DFT results

amorphous InGaZnO4, O atom (of a hydroxyl; neighbours Zn at 1.99 Å (which has 5 O), Ga at 2.01 Å (5 O), Zn at 2.25 Å (4 O); H at 0.989 Å; 0.99 Å from the defect) at interstitial H (charge +1; as a hydroxyl; nearest metals Ga at 2.5 Å, Zn at 2.5 Å, Zn at 2.7 Å, Ga at 2.7 Å and Ga at 2.8 Å)
functional: HSE06 ΔSCF on r2SCAN geometries
remark: a learned potential made the glass; includes a lasting rearrangement of the glass; without the cell's charged background, about 0.2 eV higher per unit of positive charge
O 1s BE shift vs. mean O BE of the defect-free film: 1.05 eV

TaF5 adsorption complex on OH-covered amorphous SiO2, with 4.1 OH groups/nm², associative (non-dissociative) adsorption at 0.69 nm⁻²
functional: r2SCAN+rVV10
remark: one small patch, and a learned potential made the glass; the surface is metastable, as it has a lower form
min. d(Ta–O), adsorbate Ta to surface O: 2.19 Å
min. d(H···F), H-bond with surface O-H as the donor: 1.80 Å
largest adsorption-induced change in Ta-F bond length: 0.078 Å

elemental silicon, B-N pair (BSi–NSi), charge -1, spin 1/2, about C3v symmetry, nucleus: B with 3 Si at 2.01 Å, part of the defect and with the most spin
functional: HSE06
remark: sensitive to the k-mesh; in a test radical the isotropic part was over 25% off the all-electron value
boron-11 hyperfine tensor eigenvalue closest to zero: 17.1 MHz
middle ¹¹B hyperfine tensor eigenvalue (ordered by magnitude): 17.1 MHz
largest-magnitude principal value of the ¹¹B hyperfine tensor: 79.9 MHz
core contribution to A_iso(¹¹B): -28.7 MHz

a-HfO2 with an OH site density of 6.7 sites/nm², reaction C6H5S* + H2O → PhSH + OH* at a full inhibitor layer of benzenethiol (bound by PhSH + OH* → C6H5S* + H2O; 4.2 per nm²), lateral cell area: 1.19 nm²
functional: HSE06-D3(BJ)//r2SCAN+rVV10
remark: r2SCAN+rVV10 missed its lab check on layers' densities and losses; a higher saddle may lie on the way; an unconfirmed saddle; one patch of a glass that a learned potential made; the top comes before the co-reactant splits
barrier height measured from the adsorbed state: 1.29 eV
saddle-point energy relative to the isolated reactants: 0.30 eV